Calculated properties

r²SCAN run on PdAs2 (Pa-3, #205) finished: shear elastic modulus = 65 GPa, Young's modulus (Y) = 166 GPa
r²SCAN run on Sc3Ge2 (I4/mcm, #140) finished: ΔHf = -0.87 eV atom⁻¹
r²SCAN run on NiBe3O (P-4m2, #115) finished: V/N = 7.9 Å3/atom
r²SCAN run on Cs5Au5HgBi4 (C2/m, #12) finished: ΔHf = -0.42 eV atom⁻¹
r²SCAN+U run on NbV2O6 (P-1, #2) finished: calculated direct band gap = 0.29 eV
r²SCAN+rVV10 run on NiTeSe5 (P-1) finished: largest atomic magnetic moment = 1.00 Bohr magnetons, saturation magnetic polarisation Js = 0.00 T, magnitude of the spin polarisation P at the Fermi energy = 46 %
r²SCAN run on Mn3MoN4 (P4/mmm, #123) finished: ΔHf = -0.36 eV atom⁻¹
r²SCAN+U run on Er8Mn7O24 (P-1, #2) finished: crystal density = 8.16 g/cm³, energy above the convex hull of competing phases = 30 meV per atom
r²SCAN run on ScTiCoPd4Pt (P4/mmm, #123) finished: V/N = 14.8 Å3/atom
r²SCAN+rVV10 run on K4Re2OCl10 (I4/mmm) finished: calculated VBM–CBM gap = 1.51 eV
r²SCAN run on Au2HfO5 (Fdd2) finished: V/N = 13.4 Å3/atom
r²SCANh run on CaHfSe3 (Pnma) finished: V/N = 24.9 Å3/atom
r²SCAN run on MgScTi3V3N8 (Cm, #8) finished: ΔHf = -1.63 eV atom⁻¹
r²SCAN+rVV10 run on RbSrBi6 (Fm-3m, #225) finished: V/N = 32.1 Å3/atom
r²SCAN+U run on Zn2FeScO5 (Pbam, #55) finished: V/N = 11.5 Å3/atom
r²SCAN run on cubic BaBiO3 (Fm-3m) finished: crystal density = 7.84 g/cm³, energy above the convex hull of competing phases = 21 meV per atom, cohesion energy = 4.54 eV atom⁻¹ [observed: BaBiO3 (orthorhombic): density = 7.88 g/cm³]